Simulation summary

r2SCAN+rVV10 gives an unsupported (001) nanosheet comprising 6 cationic layers of antipolar Pbca-Hf0.5Zr0.5O2 (indexed on a 10.0 × 5.2 × 5.1 Å cell, Hf and Zr in alternate planes, bare, doped with 1 Ti for Hf per 53 Å² cell, dopants in the outermost cation layer) (remark: this method missed its lab check) an E_seg (vs. middle of the film, negative = favorable) of -1.077 eV per Ti.